Zr on La's site next to interstitial H in hexagonal La2O3 (P-3m1) was studied in DFT (r2SCAN), where its transition level (2+/0) above Ev equals 2.58 eV and its transition level (0/2−) above Ev equals 4.08 eV.